Calculated properties

DFT (PBEsol) run on Ac₂SnZn [Fm-3m, #225], under biaxial strain of -0.5% in the (001) plane finished: lowest q = 0 optical phonon frequency ν_opt (minus sign if imaginary) = 85.09 cm⁻¹
PET-MAD-S 1.6 (machine-learned potential) run on BCl₄Na [Cmcm, #63] finished: lowest q = 0 optical phonon frequency ν_opt (minus sign if imaginary) = 10.73 cm⁻¹